crystal & space group & case & theory & remark & result \\
\hline
α-quartz SiO$_2$ & P3$_2$21, No. 154 & complex of a carbon-for-silicon substitution and interstitial oxygen, +1 charge state, S = 1/2, symmetry close to C1 & PBEsol on HSE06 geometries & - & N↑ − N↓ summed over all C atoms 0.00 electrons; N↑ − N↓ summed over all O atoms 0.99 electrons; N↑ − N↓ summed over all Si atoms 0.01 electrons \\
ordered Hf$_{0.5}$Zr$_{0.5}$O$_2$ & Pc, No. 7 & complex of a carbon-for-oxygen substitution and an oxygen vacancy defect, polar orthorhombic phase, Hf and Zr in alternate (001) planes, charge +1, spin 1/2, on the O site with 2 Hf and 2 Zr at a mean 2.19 Å and the O site with 2 Hf and 2 Zr at a mean 2.19 Å, about C1 symmetry & DD-PBE0 on HSE06 geometries & this charge is never the stable one & N↑ − N↓ summed over all C atoms 0.68 electrons; N↑ − N↓ summed over all Hf atoms 0.02 electrons; N↑ − N↓ summed over all O atoms 0.20 electrons; N↑ − N↓ summed over all Zr atoms 0.09 electrons \\
C & Fd-3m & interstitial C next to interstitial H, charge 0, spin 1/2, about Cs symmetry & r²SCAN on HSE06 geometries & - & N↑ − N↓ summed over all C atoms 1.00 electrons; N↑ − N↓ summed over all H atoms 0.00 electrons \\
4H-SiC & - & tungsten-for-silicon substitution, 4H polytype, charge 0, spin 1, on the quasi-cubic site of Si, about C3v symmetry & DD-PBE0 on HSE06 geometries & - & N↑ − N↓ summed over all C atoms 0.32 electrons; N↑ − N↓ summed over all Si atoms 0.33 electrons; N↑ − N↓ summed over all W atoms 1.36 electrons \\
monoclinic ZrO$_2$ & P2$_1$/c, No. 14 & complex of a carbon-for-oxygen substitution and an oxygen vacancy defect, q = -1, S = 1/2, 4-fold and 3-fold coordinated O sites with mean Zr–O distances of 2.21 and 2.09 Å, approximate C1 symmetry & r²SCAN on HSE06 geometries & - & N↑ − N↓ summed over all C atoms 0.05 electrons; N↑ − N↓ summed over all O atoms 0.25 electrons; N↑ − N↓ summed over all Zr atoms 0.70 electrons \\
β-Ga$_2$O$_3$ & C2/m, No. 12 & carbon-for-oxygen substitution, q = +3, S = 1/2, 3-fold coordinated O site with a mean Ga–O distance of 1.91 Å, approximate C1 symmetry & HSE06 hybrid DFT & this charge is never the stable one & N↑ − N↓ summed over all C atoms 0.65 electrons; N↑ − N↓ summed over all Ga atoms 0.09 electrons; N↑ − N↓ summed over all O atoms 0.26 electrons \\
hexagonal La$_2$O$_3$ & P$\bar{3}$m1, No. 164 & carbon-for-lanthanum substitution, Q = +3, S = 1, ~C1 & DD-PBE0 on HSE06 geometries & a lower, rearranged state exists; not fully relaxed & N↑ − N↓ summed over all C atoms 0.00 electrons; N↑ − N↓ summed over all La atoms 0.00 electrons; N↑ − N↓ summed over all O atoms 2.00 electrons \\
Si$_2$N$_2$O & Cmc2$_1$, No. 36 & complex of a carbon-for-nitrogen substitution and an oxygen vacancy defect, 0 charge state, S = 1/2, symmetry close to C1 & r²SCAN on HSE06 geometries & - & N↑ − N↓ summed over all C atoms 0.77 electrons; N↑ − N↓ summed over all N atoms 0.12 electrons; N↑ − N↓ summed over all O atoms 0.04 electrons; N↑ − N↓ summed over all Si atoms 0.07 electrons \\
diamond cubic Si & Fd-3m & C on Si's site next to S on Si's site, charge +1, spin 1/2, about C3v symmetry & r²SCAN on HSE06 geometries & sensitive to the k-mesh & N↑ − N↓ summed over all C atoms 0.54 electrons; N↑ − N↓ summed over all S atoms 0.02 electrons; N↑ − N↓ summed over all Si atoms 0.44 electrons \\